DFT results

Task: estimate the rev-vdW-DF2 result for InSb2S4Cl (C2/m).
Answer: formation energy -0.55 eV/atom